Relaxed structures from a DFT study of the reaction O-WF4(OH)* + H2O → O-WF3(OH)2* + HF (co-reactant's ligand exchange; following O-H* + WF6 → O-WF5* + HF and then O-WF5* + H2O → O-WF4(OH)* + HF; the grafted W is bonded to one O of the surface) on α-cristobalite SiO2(101) with 4.9 single silanols per nm²

They can include metastable forms, forms that only their symmetry keeps from distorting, and reference structures, such as a clean host or a free molecule. Many lattices were held, and may come from another functional. Learned potentials proposed many of the starting structures, and made any amorphous part.

A slab (4 F, 16 H, 65 O, 32 Si and 1 W atoms), relaxed in r2SCAN+rVV10 with the first 40 atoms held:
118
Lattice="12.8567 0 0 -2.0524 12.6918 0 0 0 25" pbc="T T F"
H 7.08 2.814 6
H 3.353 5.987 6
H -0.375 9.16 6
H 8.755 12.333 6
H 1.73 0.184 6.474
H 10.859 3.357 6.474
H 7.132 6.53 6.474
H 3.405 9.703 6.474
O 5.86 1.102 7.332
O 2.133 4.275 7.332
O 11.262 7.448 7.332
O 7.535 10.621 7.332
Si 6.589 2.542 7.355
Si 2.862 5.715 7.355
Si -0.866 8.888 7.355
Si 8.264 12.061 7.355
Si 2.254 0.294 7.843
O 9.266 0.518 7.774
Si 11.383 3.467 7.843
O 5.539 3.691 7.774
Si 7.656 6.64 7.843
O 1.812 6.864 7.774
Si 3.929 9.813 7.843
O 10.942 10.037 7.774
O 0 2.816 7.898
O 9.129 5.989 7.898
O 5.402 9.162 7.898
O 1.675 12.335 7.898
Si 5.232 0.017 8.345
O 2.383 1.84 8.29
Si 1.505 3.19 8.345
O 11.512 5.013 8.29
Si 10.634 6.363 8.345
O 7.785 8.186 8.29
Si 6.907 9.536 8.345
O 4.058 11.358 8.29
O 7.806 2.577 8.414
O 4.078 5.75 8.414
O 0.351 8.923 8.414
O 9.48 12.096 8.414
Si 9.111 1.723 8.847
O 10.41 2.679 8.864
Si 5.378 4.892 8.854
O 6.678 5.851 8.865
Si 1.648 8.065 8.851
O 2.955 9.017 8.869
Si 10.777 11.237 8.853
O -0.772 12.188 8.867
O 5.255 0.628 9.84
O 1.548 3.838 9.82
O 10.677 7.019 9.815
O 6.898 10.154 9.84
O 8.95 1.15 10.347
O 1.427 7.484 10.342
O 10.536 10.668 10.344
O 5.198 4.315 10.354
O 0.17 2.108 11.218
O 9.19 5.359 11.188
Si 9.999 6.761 11.249
Si 4.611 0.383 11.299
Si 0.899 3.553 11.264
Si 6.291 9.937 11.317
O 1.789 11.652 11.302
O 5.483 8.531 11.356
O 3.591 1.587 11.638
O -0.159 4.725 11.604
O 8.99 7.969 11.59
O 5.294 11.158 11.685
Si 9.473 1.403 11.859
Si 5.692 4.505 11.887
Si 1.916 7.646 11.875
Si 11.079 10.828 11.862
O -0.307 10.176 11.969
O 10.929 0.763 12.11
O 7.172 3.905 12.113
O 3.394 7.017 12.053
O 9.594 2.971 12.214
Si 8.713 4.318 12.342
O 5.795 6.074 12.276
O 2.057 9.198 12.308
O -1.626 12.384 12.277
O 5.789 0.435 12.413
Si 12.486 1.092 12.37
O 2.063 3.601 12.387
O 11.157 6.737 12.378
Si 4.914 7.417 12.385
O 7.477 9.96 12.409
Si 1.205 10.575 12.37
Si -0.395 5.854 12.744
O 8.406 0.666 12.82
Si 3.371 2.729 12.77
O 4.658 3.709 12.84
O 0.886 6.843 12.829
Si 8.779 9.065 12.769
O 10.065 10.045 12.849
Si 5.106 12.35 12.76
O -0.146 1.8 13.819
O 8.932 5.017 13.798
O 1.314 11.24 13.843
O 4.955 8.007 13.916
H 0.749 1.738 14.185
O 3 2.054 14.201
H 9.828 4.955 14.162
O -0.759 5.138 14.159
O 8.435 8.323 14.168
O 4.953 11.716 14.249
H -0.403 4.255 14.317
H 8.741 7.416 14.288
H 5.817 8.189 14.321
H 3.508 1.296 14.513
H 1.771 10.717 14.516
H 3.822 8.988 14.728
O 3.438 9.742 15.249
F 5.892 9.849 15.945
W 4.505 11.099 15.943
F 3.075 12.292 15.986
F 5.743 12.297 16.648
F 4.055 10.674 17.689

A slab (4 F, 16 H, 65 O, 32 Si and 1 W atoms), relaxed in r2SCAN+rVV10 with the first 40 atoms held:
118
Lattice="12.8567 0 0 -2.0524 12.6918 0 0 0 25" pbc="T T F"
H 7.08 2.814 6
H 3.353 5.987 6
H -0.375 9.16 6
H 8.755 12.333 6
H 1.73 0.184 6.474
H 10.859 3.357 6.474
H 7.132 6.53 6.474
H 3.405 9.703 6.474
O 5.86 1.102 7.332
O 2.133 4.275 7.332
O 11.262 7.448 7.332
O 7.535 10.621 7.332
Si 6.589 2.542 7.355
Si 2.862 5.715 7.355
Si -0.866 8.888 7.355
Si 8.264 12.061 7.355
Si 2.254 0.294 7.843
O 9.266 0.518 7.774
Si 11.383 3.467 7.843
O 5.539 3.691 7.774
Si 7.656 6.64 7.843
O 1.812 6.864 7.774
Si 3.929 9.813 7.843
O 10.942 10.037 7.774
O 0 2.816 7.898
O 9.129 5.989 7.898
O 5.402 9.162 7.898
O 1.675 12.335 7.898
Si 5.232 0.017 8.345
O 2.383 1.84 8.29
Si 1.505 3.19 8.345
O 11.512 5.013 8.29
Si 10.634 6.363 8.345
O 7.785 8.186 8.29
Si 6.907 9.536 8.345
O 4.058 11.358 8.29
O 7.806 2.577 8.414
O 4.078 5.75 8.414
O 0.351 8.923 8.414
O 9.48 12.096 8.414
Si 9.11 1.723 8.847
Si 1.646 8.066 8.848
O 10.41 2.678 8.864
Si 5.378 4.892 8.855
O 6.679 5.851 8.866
O 2.956 9.014 8.87
Si 10.778 11.237 8.852
O -0.772 12.189 8.867
O 5.262 0.627 9.841
O 1.551 3.837 9.82
O 10.674 7.02 9.815
O 6.906 10.142 9.846
O 8.949 1.151 10.349
O 1.395 7.495 10.338
O 10.552 10.662 10.342
O 5.198 4.314 10.354
O 0.177 2.098 11.213
O 9.215 5.338 11.189
Si 4.625 0.358 11.297
Si 0.909 3.542 11.266
Si 10.011 6.748 11.254
Si 6.311 9.906 11.328
O 1.82 11.618 11.284
O 5.502 8.502 11.358
O 3.595 1.551 11.648
O -0.149 4.709 11.617
O 8.993 7.942 11.617
O 5.306 11.124 11.697
Si 9.481 1.391 11.86
Si 5.697 4.492 11.888
Si 1.918 7.63 11.859
Si 11.101 10.822 11.858
O 3.394 6.985 11.97
O -0.285 10.17 11.972
O 10.938 0.75 12.099
O 7.18 3.895 12.099
O 9.598 2.955 12.234
Si 8.72 4.307 12.343
O 5.794 6.055 12.297
O 2.073 9.174 12.327
O -1.607 12.379 12.269
O 5.804 0.407 12.412
Si 12.494 1.08 12.363
O 2.076 3.579 12.385
O 11.177 6.729 12.373
Si 4.902 7.392 12.374
O 7.496 9.934 12.421
Si 1.231 10.561 12.37
O 8.42 0.641 12.822
Si 3.381 2.702 12.771
O 4.67 3.678 12.835
Si -0.381 5.844 12.75
O 0.906 6.824 12.831
Si 8.808 9.052 12.788
O 10.083 10.046 12.842
Si 5.121 12.325 12.758
O -0.144 1.784 13.816
O 8.921 5.016 13.796
O 1.343 11.267 13.823
O 4.963 7.959 13.907
H 0.75 1.719 14.184
O 3.012 2.033 14.206
H 9.816 4.973 14.165
O -0.751 5.139 14.169
O 8.551 8.34 14.217
H 4.163 8.392 14.247
H -0.392 4.259 14.336
H 8.66 7.383 14.269
O 4.986 11.697 14.257
H 3.504 1.258 14.499
H 1.795 10.793 14.532
H 5.982 8.905 15.045
F 3.388 9.765 15.228
O 5.912 9.649 15.69
W 4.703 10.986 15.945
F 3.201 12.11 16.051
F 5.838 12.196 16.733
F 4.241 10.397 17.639

A slab (4 F, 16 H, 65 O, 32 Si and 1 W atoms), relaxed in r2SCAN+rVV10 with the first 40 atoms held:
118
Lattice="12.8567 0 0 -2.0524 12.6918 0 0 0 25" pbc="T T F"
H 7.08 2.814 6
H 3.353 5.987 6
H -0.375 9.16 6
H 8.755 12.333 6
H 1.73 0.184 6.474
H 10.859 3.357 6.474
H 7.132 6.53 6.474
H 3.405 9.703 6.474
O 5.86 1.102 7.332
O 2.133 4.275 7.332
O 11.262 7.448 7.332
O 7.535 10.621 7.332
Si 6.589 2.542 7.355
Si 2.862 5.715 7.355
Si -0.866 8.888 7.355
Si 8.264 12.061 7.355
Si 2.254 0.294 7.843
O 9.266 0.518 7.774
Si 11.383 3.467 7.843
O 5.539 3.691 7.774
Si 7.656 6.64 7.843
O 1.812 6.864 7.774
Si 3.929 9.813 7.843
O 10.942 10.037 7.774
O 0 2.816 7.898
O 9.129 5.989 7.898
O 5.402 9.162 7.898
O 1.675 12.335 7.898
Si 5.232 0.017 8.345
O 2.383 1.84 8.29
Si 1.505 3.19 8.345
O 11.512 5.013 8.29
Si 10.634 6.363 8.345
O 7.785 8.186 8.29
Si 6.907 9.536 8.345
O 4.058 11.358 8.29
O 7.806 2.577 8.414
O 4.078 5.75 8.414
O 0.351 8.923 8.414
O 9.48 12.096 8.414
Si 9.111 1.722 8.846
Si 5.379 4.892 8.849
O 10.409 2.679 8.864
O 6.678 5.852 8.865
Si 1.651 8.066 8.858
O 2.956 9.021 8.866
Si 10.772 11.235 8.851
O -0.773 12.183 8.869
O 1.544 3.832 9.824
O 10.676 7.024 9.813
O 6.916 10.171 9.828
O 5.241 0.617 9.85
O 8.946 1.151 10.347
O 5.203 4.297 10.341
O 10.488 10.657 10.329
O 1.475 7.497 10.362
O 0.165 2.113 11.237
O 9.203 5.357 11.188
Si 10 6.765 11.248
Si 4.609 0.392 11.32
Si 0.898 3.556 11.274
O 5.459 8.566 11.316
Si 6.281 9.964 11.29
O 1.791 11.663 11.363
O -0.153 4.736 11.615
O 8.976 7.963 11.589
O 5.298 11.199 11.631
O 3.61 1.613 11.666
Si 11.057 10.807 11.836
Si 9.478 1.402 11.857
Si 5.709 4.52 11.864
Si 1.931 7.685 11.907
O -0.335 10.138 11.877
O 10.928 0.752 12.1
O 7.182 3.912 12.107
O 9.605 2.969 12.209
O 5.821 6.099 12.199
O 3.413 7.079 12.154
O -1.632 12.361 12.243
Si 8.726 4.316 12.341
O 2.039 9.238 12.335
O 5.79 0.438 12.438
Si 12.487 1.07 12.368
O 2.061 3.603 12.398
O 11.159 6.753 12.376
Si 4.959 7.447 12.373
O 7.459 9.971 12.393
Si 1.131 10.582 12.388
Si -0.388 5.876 12.746
Si 5.116 12.352 12.747
O 8.409 0.674 12.825
Si 3.39 2.768 12.786
O 4.668 3.76 12.837
O 0.893 6.86 12.833
Si 8.754 9.072 12.751
O 10.052 10.032 12.845
O -0.148 1.74 13.833
O 8.943 5.01 13.798
O 5.194 8.021 13.9
O 0.954 11.179 13.866
O 8.347 8.333 14.145
H 0.729 1.63 14.227
O 3.055 2.134 14.243
H 9.84 4.946 14.162
O -0.766 5.177 14.166
H 6.125 8.095 14.176
O 4.992 11.65 14.209
H 8.753 7.479 14.338
H -0.343 4.338 14.383
H 1.677 11.453 14.446
H 3.716 1.606 14.702
H 4.305 8.956 14.89
O 3.959 9.642 15.532
F 2.813 12.152 15.553
W 4.487 11.334 15.974
F 7.186 0.351 16.379
F 6.146 10.723 16.509
F 3.798 11.208 17.683

A slab (4 F, 16 H, 65 O, 32 Si and 1 W atoms), relaxed in r2SCAN+rVV10 with the first 40 atoms held:
118
Lattice="12.8567 0 0 -2.0524 12.6918 0 0 0 25" pbc="T T F"
H 7.08 2.814 6
H 3.353 5.987 6
H -0.375 9.16 6
H 8.755 12.333 6
H 1.73 0.184 6.474
H 10.859 3.357 6.474
H 7.132 6.53 6.474
H 3.405 9.703 6.474
O 5.86 1.102 7.332
O 2.133 4.275 7.332
O 11.262 7.448 7.332
O 7.535 10.621 7.332
Si 6.589 2.542 7.355
Si 2.862 5.715 7.355
Si -0.866 8.888 7.355
Si 8.264 12.061 7.355
Si 2.254 0.294 7.843
O 9.266 0.518 7.774
Si 11.383 3.467 7.843
O 5.539 3.691 7.774
Si 7.656 6.64 7.843
O 1.812 6.864 7.774
Si 3.929 9.813 7.843
O 10.942 10.037 7.774
O 0 2.816 7.898
O 9.129 5.989 7.898
O 5.402 9.162 7.898
O 1.675 12.335 7.898
Si 5.232 0.017 8.345
O 2.383 1.84 8.29
Si 1.505 3.19 8.345
O 11.512 5.013 8.29
Si 10.634 6.363 8.345
O 7.785 8.186 8.29
Si 6.907 9.536 8.345
O 4.058 11.358 8.29
O 7.806 2.577 8.414
O 4.078 5.75 8.414
O 0.351 8.923 8.414
O 9.48 12.096 8.414
Si 9.111 1.723 8.846
O 10.41 2.68 8.863
Si 5.378 4.889 8.851
O 6.677 5.851 8.865
Si 1.648 8.065 8.85
O 2.956 9.017 8.87
Si 10.78 11.237 8.853
O -0.772 12.192 8.867
O 5.258 0.625 9.843
O 1.552 3.844 9.817
O 10.641 7.036 9.816
O 6.9 10.156 9.836
O 8.958 1.149 10.347
O 5.2 4.268 10.331
O 1.411 7.492 10.34
O 10.58 10.66 10.35
O 0.177 2.118 11.217
O 9.213 5.356 11.206
Si 4.63 0.385 11.309
Si 0.911 3.561 11.264
Si 10.01 6.762 11.272
Si 6.29 9.948 11.312
O 1.821 11.647 11.325
O 5.492 8.547 11.385
O -0.146 4.73 11.612
O 3.604 1.583 11.65
O 8.986 7.941 11.699
O 5.296 11.177 11.662
Si 9.495 1.402 11.855
Si 5.716 4.486 11.852
Si 1.954 7.63 11.858
Si -1.728 10.842 11.865
O 3.427 6.986 11.967
O -0.263 10.19 12.025
O 10.948 0.753 12.102
O 7.191 3.868 12.079
O 9.624 2.968 12.214
O 5.847 6.06 12.172
Si 8.721 4.302 12.341
O 2.102 9.179 12.31
O -1.59 12.4 12.263
O 5.81 0.447 12.422
Si 12.501 1.096 12.365
O 2.078 3.605 12.382
O 11.197 6.756 12.368
Si 4.943 7.379 12.378
O 7.508 10.023 12.374
Si 1.266 10.562 12.399
Si -0.364 5.866 12.747
O 8.428 0.67 12.821
Si 3.391 2.741 12.768
O 4.68 3.717 12.828
O 0.931 6.834 12.829
Si 8.792 9.131 12.774
Si 5.127 12.356 12.752
O 10.097 10.073 12.851
O -0.137 1.79 13.821
O 8.903 4.993 13.805
O 5.113 7.793 13.923
O 1.425 11.228 13.87
H 0.76 1.738 14.183
O 3.018 2.085 14.208
H 9.797 4.963 14.175
O -0.744 5.171 14.167
O 5.026 11.699 14.236
O 8.43 8.529 14.261
H -0.359 4.309 14.362
H 8.483 7.572 14.377
H 4.474 8.37 14.367
H 3.556 1.36 14.545
H 1.883 10.736 14.56
H 7.109 9.267 15.058
F 3.752 9.647 15.316
O 6.429 9.831 15.521
W 5.049 10.925 15.923
F 3.529 11.96 16.306
F 6.092 12.265 16.639
F 4.841 10.187 17.611

A slab (4 F, 18 H, 66 O, 32 Si and 1 W atoms), relaxed in r2SCAN+rVV10 with the first 40 atoms held:
121
Lattice="12.8567 0 0 -2.0524 12.6918 0 0 0 25" pbc="T T F"
H 7.08 2.814 6
H 3.353 5.987 6
H -0.375 9.16 6
H 8.755 12.333 6
H 1.73 0.184 6.474
H 10.859 3.357 6.474
H 7.132 6.53 6.474
H 3.405 9.703 6.474
O 5.86 1.102 7.332
O 2.133 4.275 7.332
O 11.262 7.448 7.332
O 7.535 10.621 7.332
Si 6.589 2.542 7.355
Si 2.862 5.715 7.355
Si -0.866 8.888 7.355
Si 8.264 12.061 7.355
Si 2.254 0.294 7.843
O 9.266 0.518 7.774
Si 11.383 3.467 7.843
O 5.539 3.691 7.774
Si 7.656 6.64 7.843
O 1.812 6.864 7.774
Si 3.929 9.813 7.843
O 10.942 10.037 7.774
O 0 2.816 7.898
O 9.129 5.989 7.898
O 5.402 9.162 7.898
O 1.675 12.335 7.898
Si 5.232 0.017 8.345
O 2.383 1.84 8.29
Si 1.505 3.19 8.345
O 11.512 5.013 8.29
Si 10.634 6.363 8.345
O 7.785 8.186 8.29
Si 6.907 9.536 8.345
O 4.058 11.358 8.29
O 7.806 2.577 8.414
O 4.078 5.75 8.414
O 0.351 8.923 8.414
O 9.48 12.096 8.414
Si 9.11 1.723 8.848
O 10.41 2.679 8.865
Si 5.377 4.89 8.853
O 6.677 5.85 8.866
Si 1.647 8.066 8.852
O 2.957 9.015 8.869
Si 10.778 11.238 8.851
O -0.772 12.19 8.866
O 5.261 0.643 9.833
O 1.552 3.841 9.818
O 10.67 7.016 9.817
O 6.903 10.127 9.853
O 5.19 4.292 10.342
O 1.413 7.505 10.347
O 10.548 10.671 10.343
O 8.948 1.156 10.353
O 0.158 2.111 11.202
O 9.186 5.355 11.19
Si 4.619 0.372 11.286
Si 0.898 3.551 11.258
Si 9.998 6.756 11.256
Si 6.325 9.926 11.346
O 1.832 11.623 11.267
O 5.509 8.531 11.437
O 3.58 1.556 11.639
O -0.16 4.72 11.601
O 8.995 7.965 11.612
O 5.327 11.157 11.689
Si 9.474 1.404 11.866
Si 5.686 4.481 11.873
Si 1.921 7.644 11.877
Si -1.751 10.841 11.855
O 3.395 6.991 12.001
O -0.28 10.193 11.96
O 10.929 0.762 12.113
O 7.167 3.877 12.093
O 9.596 2.972 12.227
Si 8.7 4.313 12.337
O 5.792 6.047 12.255
O 2.068 9.191 12.34
O -1.608 12.399 12.265
O 5.799 0.433 12.396
Si 12.487 1.096 12.359
O 2.059 3.581 12.384
O 11.158 6.721 12.382
Si 4.907 7.386 12.402
O 7.518 9.96 12.431
Si 1.234 10.58 12.364
Si -0.387 5.848 12.744
O 8.41 0.667 12.835
Si 3.366 2.707 12.763
O 4.653 3.686 12.831
O 0.888 6.838 12.823
Si 8.827 9.069 12.794
O 10.099 10.066 12.848
Si 5.112 12.35 12.751
O -0.143 1.81 13.808
O 8.882 5.018 13.797
O 1.327 11.31 13.807
O 4.958 7.902 13.951
H 0.755 1.744 14.169
O 2.999 2.038 14.2
H 9.78 5.007 14.159
O -0.723 5.122 14.163
H 8.574 7.387 14.239
O 8.622 8.35 14.225
O 4.937 11.713 14.243
H -0.434 4.205 14.26
H 3.496 1.266 14.493
H 4.184 7.603 14.516
H 1.826 10.88 14.516
H 5.56 8.916 14.946
O 2.861 7.421 15.386
F 3.1 10.135 15.546
H 2.706 8.315 15.728
O 5.622 9.622 15.677
W 4.7 11.147 15.99
H 2.803 6.817 16.132
F 3.427 12.526 16.138
F 6.084 12.185 16.608
F 4.343 10.72 17.763

A slab (4 F, 18 H, 66 O, 32 Si and 1 W atoms), relaxed in r2SCAN+rVV10 with the first 40 atoms held:
121
Lattice="12.8567 0 0 -2.0524 12.6918 0 0 0 25" pbc="T T F"
H 7.08 2.814 6
H 3.353 5.987 6
H -0.375 9.16 6
H 8.755 12.333 6
H 1.73 0.184 6.474
H 10.859 3.357 6.474
H 7.132 6.53 6.474
H 3.405 9.703 6.474
O 5.86 1.102 7.332
O 2.133 4.275 7.332
O 11.262 7.448 7.332
O 7.535 10.621 7.332
Si 6.589 2.542 7.355
Si 2.862 5.715 7.355
Si -0.866 8.888 7.355
Si 8.264 12.061 7.355
Si 2.254 0.294 7.843
O 9.266 0.518 7.774
Si 11.383 3.467 7.843
O 5.539 3.691 7.774
Si 7.656 6.64 7.843
O 1.812 6.864 7.774
Si 3.929 9.813 7.843
O 10.942 10.037 7.774
O 0 2.816 7.898
O 9.129 5.989 7.898
O 5.402 9.162 7.898
O 1.675 12.335 7.898
Si 5.232 0.017 8.345
O 2.383 1.84 8.29
Si 1.505 3.19 8.345
O 11.512 5.013 8.29
Si 10.634 6.363 8.345
O 7.785 8.186 8.29
Si 6.907 9.536 8.345
O 4.058 11.358 8.29
O 7.806 2.577 8.414
O 4.078 5.75 8.414
O 0.351 8.923 8.414
O 9.48 12.096 8.414
Si 1.644 8.066 8.848
Si 9.109 1.722 8.852
O 10.41 2.677 8.865
Si 5.378 4.893 8.857
O 6.68 5.849 8.866
O 2.955 9.013 8.87
Si 10.78 11.238 8.853
O -0.772 12.192 8.866
O 5.251 0.632 9.836
O 1.55 3.838 9.819
O 10.669 7.014 9.817
O 6.926 10.138 9.844
O 1.379 7.492 10.334
O 10.575 10.668 10.349
O 8.936 1.16 10.357
O 5.194 4.337 10.365
O 0.15 2.111 11.204
O 9.209 5.337 11.202
Si 4.618 0.372 11.296
Si 0.892 3.55 11.258
Si 10.002 6.75 11.256
O 5.475 8.515 11.331
Si 6.299 9.914 11.313
O 1.811 11.631 11.303
O 3.588 1.567 11.64
O -0.163 4.723 11.6
O 8.986 7.951 11.607
O 5.306 11.149 11.636
Si 9.448 1.384 11.88
Si 5.677 4.52 11.903
Si 1.905 7.632 11.853
Si 11.095 10.843 11.875
O 3.379 6.984 11.955
O -0.289 10.206 12.041
O 10.916 0.761 12.11
O 7.158 3.923 12.125
O 9.557 2.949 12.262
O 5.771 6.081 12.329
O 2.071 9.177 12.311
O -1.627 12.402 12.282
O 5.804 0.433 12.397
Si 12.469 1.101 12.363
O 2.052 3.585 12.385
Si 8.702 4.315 12.36
O 11.167 6.737 12.379
Si 4.877 7.419 12.364
O 7.465 9.918 12.429
Si 1.242 10.571 12.4
Si -0.391 5.848 12.744
O 8.403 0.612 12.84
Si 3.363 2.715 12.764
O 4.642 3.702 12.841
O 0.895 6.83 12.831
Si 8.795 9.056 12.783
O 10.057 10.067 12.837
Si 5.096 12.302 12.751
O -0.164 1.826 13.808
O 8.913 5.033 13.81
O 4.91 8.024 13.886
O 1.404 11.224 13.874
H 4.183 8.629 14.135
H 0.731 1.761 14.172
O 2.995 2.034 14.196
H 9.812 4.992 14.169
O -0.745 5.123 14.158
H 8.654 7.366 14.235
O 8.573 8.327 14.211
O 4.839 11.564 14.169
H -0.437 4.214 14.273
H 3.457 1.228 14.454
H 2.063 10.812 14.457
H 5.933 8.901 14.98
F 3.505 9.872 15.189
O 6.039 9.621 15.655
F 6.167 12.48 15.873
W 4.961 11.063 15.969
F 3.461 12.064 16.433
H 3.539 8.901 17.069
O 3.91 9.682 17.499
F 5.667 11.217 17.71
H 4.53 9.411 18.188

A slab (4 F, 18 H, 66 O, 32 Si and 1 W atoms), relaxed in r2SCAN+rVV10 with the first 40 atoms held:
121
Lattice="12.8567 0 0 -2.0524 12.6918 0 0 0 25" pbc="T T F"
H 7.08 2.814 6
H 3.353 5.987 6
H -0.375 9.16 6
H 8.755 12.333 6
H 1.73 0.184 6.474
H 10.859 3.357 6.474
H 7.132 6.53 6.474
H 3.405 9.703 6.474
O 5.86 1.102 7.332
O 2.133 4.275 7.332
O 11.262 7.448 7.332
O 7.535 10.621 7.332
Si 6.589 2.542 7.355
Si 2.862 5.715 7.355
Si -0.866 8.888 7.355
Si 8.264 12.061 7.355
Si 2.254 0.294 7.843
O 9.266 0.518 7.774
Si 11.383 3.467 7.843
O 5.539 3.691 7.774
Si 7.656 6.64 7.843
O 1.812 6.864 7.774
Si 3.929 9.813 7.843
O 10.942 10.037 7.774
O 0 2.816 7.898
O 9.129 5.989 7.898
O 5.402 9.162 7.898
O 1.675 12.335 7.898
Si 5.232 0.017 8.345
O 2.383 1.84 8.29
Si 1.505 3.19 8.345
O 11.512 5.013 8.29
Si 10.634 6.363 8.345
O 7.785 8.186 8.29
Si 6.907 9.536 8.345
O 4.058 11.358 8.29
O 7.806 2.577 8.414
O 4.078 5.75 8.414
O 0.351 8.923 8.414
O 9.48 12.096 8.414
Si 1.644 8.066 8.847
Si 9.109 1.722 8.852
O 10.41 2.677 8.865
Si 5.378 4.893 8.856
O 6.68 5.85 8.866
O 2.956 9.012 8.87
Si 10.78 11.238 8.853
O -0.772 12.192 8.866
O 5.249 0.632 9.836
O 1.549 3.838 9.82
O 10.668 7.016 9.817
O 6.926 10.139 9.844
O 1.377 7.494 10.334
O 10.579 10.668 10.349
O 8.937 1.158 10.356
O 5.195 4.335 10.364
O 0.149 2.116 11.211
O 9.208 5.342 11.203
Si 4.617 0.374 11.296
Si 0.892 3.553 11.26
Si 10.001 6.754 11.256
O 5.474 8.52 11.334
Si 6.298 9.918 11.312
O 1.809 11.635 11.309
O 3.587 1.572 11.638
O -0.161 4.728 11.602
O 8.986 7.955 11.608
O 5.305 11.154 11.631
Si 9.45 1.384 11.878
Si 5.679 4.52 11.901
Si 1.905 7.635 11.852
Si 11.096 10.845 11.876
O 3.379 6.984 11.951
O -0.288 10.208 12.048
O 10.916 0.76 12.11
O 7.16 3.923 12.124
O 9.561 2.95 12.256
O 5.772 6.082 12.324
O 2.074 9.179 12.309
O -1.624 12.405 12.281
O 5.803 0.437 12.397
Si 12.469 1.102 12.366
O 2.053 3.588 12.386
Si 8.705 4.315 12.359
O 11.167 6.742 12.378
Si 4.877 7.419 12.361
O 7.464 9.924 12.429
Si 1.244 10.572 12.404
Si -0.391 5.854 12.745
Si 5.096 12.306 12.747
O 8.402 0.617 12.838
Si 3.364 2.718 12.764
O 4.644 3.705 12.84
O 0.896 6.836 12.834
Si 8.792 9.062 12.783
O 10.056 10.071 12.837
O -0.168 1.819 13.815
O 8.917 5.028 13.811
O 4.908 8.016 13.887
O 1.411 11.219 13.881
H 4.184 8.625 14.136
H 0.728 1.755 14.178
O 2.998 2.037 14.196
H 9.818 4.985 14.168
O -0.748 5.13 14.159
H 8.675 7.379 14.247
O 8.563 8.336 14.212
O 4.84 11.564 14.163
H -0.431 4.226 14.283
H 3.464 1.234 14.455
H 2.075 10.808 14.459
H 5.939 8.883 14.969
F 3.519 9.873 15.198
O 6.056 9.608 15.637
F 6.218 12.455 15.839
W 4.992 11.057 15.96
F 3.507 12.069 16.448
H 3.584 8.898 17.077
O 3.955 9.681 17.503
F 5.72 11.212 17.692
H 4.588 9.413 18.182

A slab (4 F, 18 H, 66 O, 32 Si and 1 W atoms), relaxed in r2SCAN+rVV10 with the first 40 atoms held:
121
Lattice="12.8567 0 0 -2.0524 12.6918 0 0 0 25" pbc="T T F"
H 7.08 2.814 6
H 3.353 5.987 6
H -0.375 9.16 6
H 8.755 12.333 6
H 1.73 0.184 6.474
H 10.859 3.357 6.474
H 7.132 6.53 6.474
H 3.405 9.703 6.474
O 5.86 1.102 7.332
O 2.133 4.275 7.332
O 11.262 7.448 7.332
O 7.535 10.621 7.332
Si 6.589 2.542 7.355
Si 2.862 5.715 7.355
Si -0.866 8.888 7.355
Si 8.264 12.061 7.355
Si 2.254 0.294 7.843
O 9.266 0.518 7.774
Si 11.383 3.467 7.843
O 5.539 3.691 7.774
Si 7.656 6.64 7.843
O 1.812 6.864 7.774
Si 3.929 9.813 7.843
O 10.942 10.037 7.774
O 0 2.816 7.898
O 9.129 5.989 7.898
O 5.402 9.162 7.898
O 1.675 12.335 7.898
Si 5.232 0.017 8.345
O 2.383 1.84 8.29
Si 1.505 3.19 8.345
O 11.512 5.013 8.29
Si 10.634 6.363 8.345
O 7.785 8.186 8.29
Si 6.907 9.536 8.345
O 4.058 11.358 8.29
O 7.806 2.577 8.414
O 4.078 5.75 8.414
O 0.351 8.923 8.414
O 9.48 12.096 8.414
Si 9.111 1.724 8.846
Si 1.643 8.063 8.846
O 10.411 2.68 8.865
Si 5.378 4.893 8.857
O 6.679 5.85 8.866
O 2.954 9.013 8.871
Si 10.779 11.238 8.852
O -0.771 12.19 8.866
O 5.266 0.612 9.849
O 1.549 3.838 9.82
O 10.68 7.018 9.814
O 6.903 10.132 9.853
O 8.948 1.156 10.346
O 1.38 7.465 10.322
O 10.556 10.675 10.347
O 5.197 4.335 10.366
O 0.168 2.105 11.213
O 9.191 5.356 11.184
Si 10.001 6.758 11.247
Si 4.624 0.365 11.308
Si 0.898 3.549 11.262
Si 6.301 9.911 11.334
O 1.779 11.648 11.313
O 5.472 8.516 11.369
O 3.614 1.581 11.638
O -0.163 4.715 11.609
O 8.995 7.967 11.587
O 5.312 11.14 11.699
Si 1.894 7.618 11.842
Si 9.467 1.407 11.861
Si 5.685 4.519 11.903
Si 11.089 10.84 11.868
O 3.368 6.966 11.966
O -0.302 10.18 12.003
O 10.924 0.766 12.106
O 7.166 3.92 12.122
O 9.587 2.975 12.225
Si 8.71 4.325 12.345
O 5.774 6.081 12.325
O 2.064 9.17 12.262
O -1.617 12.396 12.286
O 5.783 0.383 12.443
Si 12.478 1.096 12.369
O 2.065 3.592 12.383
O 11.157 6.728 12.377
Si 4.862 7.407 12.374
O 7.475 9.909 12.441
Si 1.225 10.552 12.374
Si -0.4 5.844 12.749
O 8.393 0.676 12.813
Si 3.374 2.723 12.763
O 4.653 3.708 12.85
O 0.883 6.831 12.829
Si 8.809 9.048 12.785
O 10.061 10.071 12.842
Si 5.119 12.325 12.781
O -0.163 1.816 13.816
O 8.923 5.036 13.797
O 4.86 8.005 13.905
O 1.408 11.164 13.866
H 0.73 1.751 14.187
O 3.002 2.029 14.189
H 9.822 4.998 14.156
O -0.759 5.123 14.163
H 8.669 7.336 14.218
O 8.615 8.299 14.201
H -0.442 4.22 14.29
H 4.007 8.31 14.279
O 5.042 11.696 14.281
H 3.459 1.212 14.419
H 1.786 10.527 14.493
H 5.804 8.863 14.785
F 2.849 9.191 15.254
F 7.399 12.096 15.333
O 6.155 9.578 15.412
H 3.374 9.744 15.919
W 5.846 11.276 15.925
F 7.203 0.203 16.597
O 4.148 10.605 16.693
H 3.64 11.272 17.17
F 6.731 11.067 17.541
